Simulation summary

Task: estimate the r²SCAN on r²SCAN+rVV10 geometries result for an isolated slab with 6 metal-atom layers built from bulk ferroelectric Pca21 Hf0.5Zr0.5O2 in the (001) orientation (c as polar axis, alternating Hf and Zr planes, 1×2 cell, positive face terminated by 2 OH⁻ and negative face by 2 H⁺, 2 La for Hf with 1 O vacancy per cell of 53 Å², dopants in the outermost cation layer on the positive side) (remark: the same calculation in r2SCAN+rVV10 missed its lab check; includes a lasting rearrangement of the host; includes a rearrangement of a face with the dopants in the middle).
Answer: E_seg vs. slab center (negative favors segregation) -0.930 eV per La